Calculations on Ge2InScTe5 in P3m1 (under 1 GPa pressure) with rev-vdW-DF2 yield a volume per atom of 28.4 Å³ per atom.